DFT results

vanadium at the Σ3 (111)[1-10] symmetric tilt grain boundary in fcc copper, substituting for Cu on the boundary plane, one solute atom per 0.66 nm² | r²SCAN (remark: this method missed its lab check) | segregation energy from a substitutional site in bulk Cu (negative if bound) 0.05 eV